perturbation theory (r2SCAN) gives half-Heusler ZrCoSb an ion-clamped dielectric constant passed to AMSET of 17.0.
perturbation theory (r2SCAN) gives CuMg2GaTe4 (space group I-42m) an ion-clamped dielectric constant passed to AMSET of 7.5.
perturbation theory (r2SCAN) gives RuGa2 (space group Fddd) an ion-clamped dielectric constant passed to AMSET of 24.6.
perturbation theory (r2SCAN) predicts that orthorhombic Mg3V2O8 (space group Cmce) has an ion-clamped dielectric constant passed to AMSET of 3.6.